Task: estimate the transition-state theory on rev-vdW-DF2//r²SCAN+rVV10 result for the reaction O-H* + O-AlMe(OiPr)* → (O)2Al(OiPr)* + CH4 (later ligand exchange; following O-H* + AlMe2(OiPr) → O-AlMe(OiPr)* + CH4; the grafted Al is bonded to one O and one OH of the surface) on hydroxylated α-Al2O3(0001) with 15.3 bridging OH/nm² (1.37 nm² supercell) (remark: r2SCAN+rVV10 missed its lab check on barriers).
Answer: log10(k/s⁻¹) at 100 °C 1.1, log10(k/s⁻¹) at 200 °C 3.6, log10(k/s⁻¹) at 300 °C 5.3 and log10(k/s⁻¹) at 400 °C 6.4

Q: What does ωB97X-D3(BJ) give for gaseous TaHF4⁻ (doublet, anion of: tetrafluorohydridotantalum)?
A: The distance between Ta and H is 1.785 Å, the central atom–ligand distance d(Ta–F) is 1.950 Å, the minimum F-Ta-F angle is 84 deg, the θ_max(F–Ta–F) is 159 deg, the smallest F–Ta–H valence angle is 86 deg and the maximum bond angle θ(F-Ta-H) is 115 deg.

Q: What does r²SCAN+rVV10 give for the anatase phase of TiO2 (film orientation: (101), biaxial strain: +1%, space group: C2/m, axes: ideal anatase cell) (remark: this method missed its lab check; r2SCAN+rVV10 missed a lab check of how strain shifts anatase's soft mode)?
A: The soft-mode frequency ωs in the a direction is 253 cm-1, the soft-mode frequency ωs in the b direction is 214 cm-1, the soft phonon frequency for polarization along c is 334 cm-1, the soft-mode share of the a-axis lattice permittivity is 0.80, the Δε_soft/ε_ion along b is 0.88 and the soft-mode dielectric strength normalised to the sum over all polar phonons (E ∥ c) is 0.99.

Q: What does r²SCAN+rVV10 give for ZrO2 in the tetragonal P42/nmc phase with 3.12% gallium and 3.12% niobium substitution on the cation sublattice (fully relaxed, single Zr30GaNbO64 SQS) (remark: not checked against measurements)?
A: The calculated bandgap (counting any defect levels) is 3.8 eV.

Task: estimate the RPBE//rev-vdW-DF2 result for the reaction Cu(P(CH3)3)(acac)* → Cu(P(CH3)3)* + acac* on Cu(111) (acac: acetylacetonate) (remark: this method puts whole depositions too far uphill).
Answer: ΔE of reaction with adsorbates at infinite separation 0.07 eV

Q: What does rev-vdW-DF2 give for RhCl(PF3)2* → RhCl(PF3)* + PF3* on Rh(111) precovered with 10.2 Si atoms/nm² (supercell area of 1.57 nm²) (remark: this method missed its lab check on clean surfaces' barriers; an adsorbed state may be short-lived; it may split as it lands; the surface itself rearranges; only an estimate, as no saddle converged)?
A: The forward activation barrier from the adsorbed reactant is 0.53 eV.

Q: What does harmonic transition-state theory on optB88-vdW//rev-vdW-DF2 give for the reaction BH* → B* + H* on Ir(211) precovered with 14.6 F per nm² (1.09 nm² cell) (remark: the same calculation in rev-vdW-DF2 missed its lab check on clean surfaces' barriers; the layer rearranges into a higher form than its reference, and a lower one may exist; an adsorbed state may be short-lived; the layer has a lower arrangement that the search missed; the layer rearranges into a lower form than its reference; the products may have a lower form, or attract)?
A: The log10 of the site-normalized backward rate constant in s⁻¹ at unit coverages, 300 °C is 13.1.

Q: What does r²SCAN+rVV10 give for a Cl atom (bonded to Al, and to Mo of the surface) of intact adsorbed AlMe2Cl on Mo(110) (clean surface) (adsorbed at an areal density of 0.89/nm²) (remark: at best metastable, as a reacted form is lower)?
A: The d(Cl–Al) is 2.30 Å, the Cl(adsorbate)-Mo(surface) bond distance is 2.60 Å and the vertical distance above the highest heavy atom of the adsorbate-free surface is 2.6 Å.